DFT results

Within DD-PBE0, the N-for-O substitution in amorphous Ga-Zn oxide with 1 Ga to every 1 Zn (at an O site originally bonded to Ga at 1.85 Å, Ga at 1.89 Å, Zn at 2.12 Å, Zn at 2.25 Å, Fermi level at the conduction band minimum, against ½N2 and ½O2) (remark: a learned potential made the glass; not checked against measurements, and a related check on crystals missed; one site in one model) is found to have an E_form, charge state +1 of 7.17 eV and an E_form, charge state -1 of 2.92 eV.

Within harmonic transition-state theory on rev-vdW-DF2, the reaction SiHI2* → SiI2* + H* on Si-terminated Mo3Si(110) precovered with 11.8 Si per nm² (1.35 nm² cell) (remark: this method missed its lab check on clean surfaces' barriers; the surface itself rearranges; an adsorbed state may be short-lived) is found to have a log10(k_rev/s⁻¹) at 300 °C, per site at unit coverages of 4.4.

The band of the O-H stretch of OH bonded to Si (2 modes per cell) at the reacting site before the step O-H* + SiMe3(NC4H8) → O-SiMe2(NC4H8)* + CH4 on amorphous SiO2 surface model (OH coverage = 4.1 nm⁻²) (1.5 nm² cell) was studied in PBEsol (remark: one small patch, and a learned potential made the glass), where its mean bond length ⟨r⟩ of the stretching bonds equals 0.970 Å.

Within HSE06 on r2SCAN geometries, an In atom (bonded to 5 O; to 6 O without the defect; 3.67 Å from the defect) at interstitial H (charge -1; as a hydroxyl; nearest metals In at 2.4 Å, In at 2.5 Å, In at 2.5 Å, In at 2.6 Å and Ga at 3.0 Å) in amorphous In-Ga oxide (In:Ga = 2:1) (remark: such values missed their lab check, which had only other elements; a learned potential made the glass; metals trap two of the electrons, and in HSE06 such forms are almost never as stable as charge +1; includes a lasting rearrangement of the glass) is found to have a C_Q(¹¹⁵In) of 219 MHz.

SiCl4 on Ni/Si-terminated NiSi(111) with 1.9 Me-amd nm⁻² preadsorbed (1.54 nm² cell, Me-amd: N,N'-dimethylacetamidinate) was studied in rev-vdW-DF2 (remark: the search may have missed a lower arrangement of the layer), where its longest Cl-Si bond length in the adsorbate equals 2.04 Å.

Within RPBE-D3//r2SCAN+rVV10, Cl2 adsorbed on fluorinated bixbyite In2O3(111) with 3.4 bridging F per nm² (coverage 0.56 per nm², intact) (remark: not checked against measurements) is found to have an E_ad (negative values indicate attraction to the surface) of -0.45 eV.

Within LAK on r2SCAN geometries, an O atom (bonded to 3 In and 1 Ga; 3.19 Å from the defect) at an O vacancy holding two H (charge 0; as two H on metals; the missing O was bonded to 2 In and 1 Ga; nearest metals In at 1.8 Å, In at 2.1 Å, Ga at 2.9 Å, In at 3.2 Å and In at 3.5 Å) in amorphous oxide with a metal composition of In:Ga:Zn = 10:1:1 (remark: such values missed their lab check; a learned potential made the glass; the sign means little, as η is near 1) is found to have a ¹⁷O C_Q of -4.20 MHz.

The Sb primary knock-on atom (PKA) in antimony tritelluride (tetradymite structure, bonded to 6 Te, 140-atom cell at 0 K, at r2SCAN+rVV10's lattice, kicked along [-1 0.13 0.87 0.07], 18° from pointing at a bonded neighbour, on a line that passes 0.9 Å from the Te atom 2.8 Å ahead, one trajectory after a recoil of 32.6 eV) was studied in RPBE on r2SCAN geometries (remark: not checked against measurements), where its excess potential energy ΔE_pot over the pristine lattice at the trajectory's highest-energy snapshot equals 18.63 eV.

the aqueous cleavage of the B-O bond of BF2-OSi(OH)3 (a cluster model of borosilicate glass) by HF with H3O⁺ (3 further explicit waters, etchant at 1 mol/L, its parts already together, associative path) was studied in ωB97M-V/C-PCM//B3LYP-D4 (remark: this method missed its lab check; no saddle was found, so a constrained structure stands in for it), where its Gibbs free energy of TS3 (B-O bond cleavage) relative to the separated reactants at 25 °C equals 46.1 kJ/mol.

The etch step (*N)3Si(OH) + H2O(g) + H2O(g) → (*N)2Si(OH)2 + *NH + H2O(g) (H2O breaking the Si-N back bond, with a second H2O as the proton's relay) on β-Si3N4(10-10) surface with 4.5 NH2 groups and 4.5 NH groups per nm² (1.32 nm² cell) was studied in HSE06-D3(BJ)//r2SCAN+rVV10 (remark: not checked against measurements; a better way to the gas may need less), where its E_des of the gaseous product equals 0.31 eV.

The complex formed by a S dopant on a C site and a Be dopant on a Si site (S_C–Be_Si) in 4H-carborundum [No. 186] (in its lowest form at each charge) was studied in DD-r2SCAN (remark: not checked against measurements), where its P_min (q = +1, E_F at VBM), lowest principal value of the elastic dipole tensor P_ij (P > 0 for expansion) equals 8.9 eV, its intermediate principal component of the defect elastic dipole in charge state +1, Fermi energy at the valence-band maximum, positive for a defect that expands the host equals 10.2 eV and its highest elastic dipole principal value for the defect with charge +1, Fermi level at the top of the valence band (expansion positive) equals 13.7 eV.

the reaction HfH(cyclo[CCHCHCHCH])Cl* → HfHCl* + cyclo[CCHCHCHCH]* on Hf/N-terminated HfN(100) was studied in optB88-vdW//rev-vdW-DF2 (remark: the same calculation in rev-vdW-DF2 missed its lab check; DFT didn't follow the whole path), where its activation barrier relative to the adsorbed reactant equals 2.00 eV.